Calculated properties

| formula | symmetry | case | method | CBM depth below vacuum [eV] |
|---|---|---|---|---|
| Ti3Ni4Sb4 | I-42m | (001) surface, ending in half a plane of Ni over Sb, from the bulk band edges | DFT-r2SCAN | 3.68 |
| half-Heusler BiNiSc | F-43m, cubic | (111) surface, outermost layer Bi, subsurface Ni, from the bulk band edges | DFT-r2SCAN | 4.37 |
| SnCdAg2Te3S | Cm, monoclinic | (010) surface, outermost layer CdSnTeS, subsurface Ag, from the bulk band edges | r2SCAN+rVV10 | 4.99 |
| CsPb(CO3)F | P-6m2 | (10-10) surface, ending in Cs over 2 O, from the bulk band edges | DFT-r2SCAN | -0.36 |
| C4H4BrCsN2O3 | P21/c | (001) surface, ending in H over O, from the bulk band edges | r2SCAN+rVV10 | 2.58 |
| CsSbClF3 | I-42m | (100) surface, ending in 2 F over Sb2Cl, half a plane of F, half a plane of F and Cs4Cl2, from the bulk band edges | DFT-HSE06 | 3.28 |
| Ga7AlSb8 | F-43m | (100) surface, ending in half a plane of Ga over 4 Sb, from the bulk band edges | DFT-HSE06 | 3.68 |
| CuMg9O10 | C2/m | (113) surface, ending in CuMg9O10 over CuMg9O10, from the bulk band edges | DFT-r2SCAN | 3.32 |